compound & system & method & remark & result \\
\hline
gaseous TiCl4(py) & name: tetrachloro(pyridine)titanium & ωB97M-V//ωB97X-D3(BJ) & not checked against measurements & vertical ionization energy 10.30 eV; IE_ad 9.38 eV; EA_v 2.26 eV \\
gaseous AsMe2(OSiMe3) & name: dimethyl(trimethylsiloxy)arsine & PBE0-D3(BJ)//ωB97X-D3(BJ) & not checked against measurements & vertical ionization energy 8.45 eV; IE_ad 7.81 eV \\
gaseous Cu(acac)(NMe3) & name: (acetylacetonato)(trimethylamine)copper & PBE0-D3(BJ)//ωB97X-D3(BJ) & not checked against measurements; the double hybrid and the other functionals disagree & vertical ionization energy 6.52 eV; IE_ad 6.12 eV \\
gaseous Co(tBu-dad)2 & name: bis(1,4-di-tert-butyl-1,4-diazabutadiene)cobalt & B2GP-PLYP-D3(BJ)//ωB97X-D3(BJ) & not checked against measurements & vertical ionization energy 5.59 eV; IE_ad 5.34 eV; EA_v 0.33 eV; electron affinity (adiabatic) 0.70 eV; anion vertical electron detachment energy (VEDE) 0.85 eV \\
gaseous AsMe2(NiPr2) & name: (diisopropylamino)dimethylarsine & PBE0-D3(BJ)//ωB97X-D3(BJ) & not checked against measurements & vertical ionization energy 7.29 eV \\
gaseous La(allyl)3 & name: tris(allyl)lanthanum & PBE0-D3(BJ)//ωB97X-D3(BJ) & not checked against measurements & vertical ionization energy 6.98 eV; IE_ad 6.73 eV; electron affinity (adiabatic) 0.40 eV; anion vertical electron detachment energy (VEDE) 0.50 eV \\
gaseous MnCp(CO)2(OH2) & name: aquadicarbonyl(cyclopentadienyl)manganese & r2SCAN-D4//ωB97X-D3(BJ) & not checked against measurements & vertical ionization energy 6.84 eV; E(neutral) − E(anion) at the optimised anion geometry (weakly bound fragments) 2.19 eV \\
gaseous WHEt5 & name: pentaethylhydridotungsten & PBE0-D3(BJ)//ωB97X-D3(BJ) & not checked against measurements & vertical ionization energy 8.08 eV; adiabatic ionisation potential (AIP) for forming the rearranged cation 5.40 eV; EA_v 0.28 eV; adiabatic electron affinity (anion optimises to a rearranged structure) 1.02 eV; vertical photodetachment energy of the anion in its rearranged form 1.53 eV \\
gaseous HfCl3(NSi2H6) & name: trichloro(disilylamido)hafnium & CCSD(T)//ωB97X-D3(BJ) & not checked against measurements & vertical ionization energy 10.42 eV; IE_ad 9.63 eV; EA_v 0.12 eV; electron affinity (adiabatic) 0.98 eV; anion vertical electron detachment energy (VEDE) 2.21 eV \\
gaseous FeI2(CO) & name: carbonyldiiodoiron & CCSD(T)//ωB97X-D3(BJ) & not checked against measurements; this method's vertical and adiabatic electronic energies are in an impossible order, so at least one is poor & vertical ionization energy 8.74 eV; adiabatic ionisation potential (AIP) for forming the rearranged cation 8.96 eV \\
gaseous MoCl5(OSiMe3) & name: pentachloro(trimethylsiloxo)molybdenum & r2SCAN-D4//ωB97X-D3(BJ) & not checked against measurements & vertical ionization energy 9.66 eV; EA_v 3.65 eV; electron affinity (adiabatic) 4.04 eV; anion vertical electron detachment energy (VEDE) 4.06 eV \\
gaseous Al(acac)3 & name: tris(acetylacetonato)aluminium & r2SCAN-D4//ωB97X-D3(BJ) & not checked against measurements; this method's vertical and adiabatic electronic energies are in an impossible order, so at least one is poor & vertical ionization energy 7.41 eV; IE_ad 7.47 eV \\